DFT results

SrPbHgO₂ICl (Cm, monoclinic) was studied in HISS+SOC, where its calculated E_g (direct) equals 3.647 eV.

Zn4SSeTe2 (I-42m) was studied in hybrid DFT (HSE06), where its calculated E_g (direct) equals 1.950 eV and its directional harmonic mean hole mass ⟨1/m_h*⟩⁻¹ equals 0.280 m₀.

WMo₃Se₄Te₄ (P3m1, trigonal) (strained +3.38% in shear between [1-100] and [11-20]) was studied in revPBE0+SOC, where its calculated E_g (direct) equals 1.133 eV.

Within DD-r²SCANH+SOC, Li₂SiO₃ (Cc, monoclinic) is found to have a calculated E_g (direct) of 9.709 eV.